First-principles data

Sr-Zr-Ir-Al compound SrZrIrAl [F-43m]
functional: PBEsol
bulk elastic modulus: 116 GPa

LiSc2BiO6 (lithium scandium bismuth oxide) [R3]
functional: r²SCAN+rVV10+SOC
remark: doubtful
hole effective mass (harmonic mean over directions): 1.928 m₀

SnZnS2 (tin zinc sulfide) [P-3m1]
functional: PBEsol
remark: without LO-TO splitting
highest-frequency Γ mode without LO–TO splitting: 248 cm⁻¹

Y-Pd-Al compound YPdAl5 [P4/mmm], uniaxial strain ∥ [100]: +1%
functional: r2SCAN
c: 6.859 Å
mass density: 4.273 g/cm³
⟨d_NN⟩: 2.680 Å
shortest Y–X distance (X in the first shell): 2.974 Å
maximum distance from Y to its first-shell neighbors: 3.059 Å
mean transverse normal strain: -0.150 %

Al3MoRu2 [P4/mmm], on the lattice of Ti3MoRu2
functional: r²SCAN+rVV10
calculated band gap: 0.00 eV

CaCu6As2 (calcium copper arsenide) [P4/mmm]
functional: PBEsol
atomic volume: 14.8 Å3/atom

Sb3Te4 [R-3m], pressure: 3 GPa
functional: r²SCAN+D3(BJ)
atomic volume: 29.9 Å3/atom

Co-Cu compound CoCu2 [P-3m1], +1.5% equibiaxial strain in (0001)
functional: PET-OMat-S (machine-learned potential)
strain energy E_s: 5.124 meV per atom
average in-plane stress (σ_xx + σ_yy)/2 (tensile > 0): 4.631 GPa

RbCuAlF6 [P312]
functional: SevenNet-l3i5 (machine-learned potential)
frequency of the lowest Γ-point optical mode (negative values denote imaginary frequencies): -107.2 cm⁻¹

Mg2SeS [P-4m2], uniaxial strain ∥ [100]: -2%
functional: PBEsol+D3(BJ)
remark: doubtful
hole effective mass (harmonic mean over directions): 0.578 m₀

Mg2ScAs2 [P-3m1]
functional: SG4
electronic density of states near the Fermi level (within about 0.2 eV): 0.434 states/eV per atom

Sr-Pd-Cd-Al compound SrPd2CdAl [I-4m2], fixed SrPd2GaAl cell
functional: r2SCAN
electronic density of states near the Fermi level (within about 0.2 eV): 0.412 states/eV per atom
Voigt–Reuss–Hill shear modulus: 21.96 GPa
Hill Young's modulus E_H: 61.50 GPa
elastic constant C11: 124.5 GPa
elastic constant C12: 74.19 GPa
elastic constant C13: 102.9 GPa